When free holes in Zr4O5N2 [I4cm, tetragonal] is calculated with r2SCAN + spin-orbit coupling, the S at carrier concentration 1e+18 cm⁻³ and T = 600 K is 734 uV/K, the S at carrier concentration 1e+19 cm⁻³ and T = 600 K is 536 uV/K, the S at carrier concentration 1e+20 cm⁻³ and T = 600 K is 338 uV/K and the S at carrier concentration 1e+21 cm⁻³ and T = 600 K is 140 uV/K.

We ran HSE06 + spin-orbit coupling on electron transport in Ba3In2O5Se [P4/mmm, tetragonal] and found that its S at carrier concentration 1e+18 cm⁻³ and T = 600 K is -397 uV/K, its S at carrier concentration 1e+19 cm⁻³ and T = 600 K is -208 uV/K and its S at carrier concentration 1e+20 cm⁻³ and T = 600 K is -68 uV/K.

When free holes in chalcopyrite CuAlS2 is calculated with HSE06 + spin-orbit coupling, the S at carrier concentration 1e+18 cm⁻³ and T = 600 K is 706 uV/K, the S at carrier concentration 1e+19 cm⁻³ and T = 600 K is 509 uV/K, the S at carrier concentration 1e+20 cm⁻³ and T = 600 K is 320 uV/K and the S at carrier concentration 1e+21 cm⁻³ and T = 600 K is 167 uV/K.

When free holes in Cu2ScInO4 [P-3m1, trigonal] is calculated with r2SCAN + spin-orbit coupling (remark: The undoped crystal's own electrons and holes change the coefficient by 10 μV/K or more up to 10¹⁹ per cm³ at 900 K, and the second set's often at heavier doping and lower temperature too. Those values hang on the gap, and on giving electrons and holes the same relaxation time. r2SCAN usually makes a gap too narrow. HSE06 gives these bands a gap of 2.10 eV), the S at carrier concentration 1e+18 cm⁻³ and T = 600 K is 857 uV/K, the S at carrier concentration 1e+19 cm⁻³ and T = 600 K is 660 uV/K, the S at carrier concentration 1e+20 cm⁻³ and T = 600 K is 461 uV/K and the S at carrier concentration 1e+21 cm⁻³ and T = 600 K is 262 uV/K.